First-principles data

r2SCAN gives orthorhombic ScCoP (scandium cobalt phosphide) [Pnma] a density of 5.46 g/cm³, an energy above competing phases of -21 meV/atom, a cohesive energy of 5.20 eV/atom and a states at Fermi level of 0.30 per eV per atom. r2SCAN predicts that Ti3AlN [Pm-3m] has a density of 4.41 g/cm³, an energy above competing phases of 54 meV/atom, a cohesive energy of 5.52 eV/atom and a states at Fermi level of 0.78 per eV per atom. r2SCAN+U gives tetragonal Cs$_{2}$La$_{2}$Ti$_{3}$O$_{10}$ (cesium lanthanum titanium oxide) [I4/mmm] a density of 5.66 g/cm³ and an energy above competing phases of 0 meV/atom. r2SCAN predicts that CsPd15B2S2 [C2] has a density of 8.60 g/cm³, an energy above competing phases of 75 meV/atom, a cohesive energy of 4.29 eV/atom and a states at Fermi level of 0.76 per eV per atom. r2SCAN+U gives cubic Ga$_{2}$Mo$_{3}$O$_{12}$ (gallium molybdenum oxide) [Ia-3d] a density of 4.11 g/cm³ and an energy above competing phases of 69 meV/atom. r2SCAN gives triclinic GaNb$_{5}$O$_{12}$ (gallium niobium oxide) [P-1] a density of 5.84 g/cm³, an energy above competing phases of 30 meV/atom and a cohesive energy of 6.53 eV/atom. r2SCAN gives orthorhombic Zr$_{2}$Ge$_{2}$SbTe [Pmma] a density of 7.44 g/cm³, an energy above competing phases of 15 meV/atom, a cohesive energy of 4.75 eV/atom and a states at Fermi level of 0.29 per eV per atom. r2SCAN gives tetragonal Sc-W-Mo compound ScW$_{2}$Mo [P4/nmm] a density of 11.98 g/cm³, an energy above competing phases of 28 meV/atom, a cohesive energy of 6.37 eV/atom and a states at Fermi level of 0.57 per eV per atom. When MgGeO3 (ilmenite, R-3) is measured, the density is 4.97 g/cm³. PBEsol gives monoclinic MgGeO$_{3}$ [C2/m] a density of 4.41 g/cm³ and an energy above competing phases of 25 meV/atom. r2SCAN predicts that cubic Nb-Ir-Sn compound NbIrSn [F-43m] has a density of 11.24 g/cm³, an energy above competing phases of -241 meV/atom and a cohesive energy of 6.26 eV/atom. PBEsol gives cubic Hf$_{3}$ZrC$_{4}$ (hafnium zirconium carbide) [Pm-3m] a density of 11.34 g/cm³, an energy above competing phases of 3 meV/atom and a states at Fermi level of 0.14 per eV per atom. r2SCAN+U gives Ni37Os2O40 [P-1] a density of 7.18 g/cm³ and an energy above competing phases of 66 meV/atom.